DFT results

r2SCAN predicts that an O atom (bonded to 2 In and 1 Ga at 1.97 to 2.16 Å) in amorphous phase of InGaZnO$_{4}$ (270 K/ps quench) (pristine structure from quench run 5) (remark: such values missed their lab check; a learned potential made the glass) has a quadrupole coupling C_Q of ¹⁷O of 3.28 MHz and a field-gradient asymmetry η of 0.64.